Calculated properties

Crystal & Space group & System & Functional & Result \\
\hline
orthorhombic CoIrRuW & Pmmm, #47 & in the unit cell of NbRuIrCo & GGA-PBEsol & density of states within about 0.2 eV of the Fermi level 0.544 states/eV per atom; mean Fermi velocity 4.591 10⁵ m/s; largest spin moment on one atom 0.000 μB \\
LaLuTe₆ & - & free-standing 2D crystal, in-plane εxx = εyy = -1.5% & vdW-DF-C09 & density of states within about 0.2 eV of the Fermi level 0.231 states/eV per atom \\